DFT results

At the DFT-r2SCAN level, Hf at the Σ3 (112)[1-10] symmetric tilt grain boundary in fcc Rh (substituting for Rh 1.4 Å from the boundary plane, one solute atom per 0.71 nm²) (remark: this method missed its lab check) shows a segregation energy from substitutional solution in bulk rhodium (negative when the solute is bound) of 0.11 eV.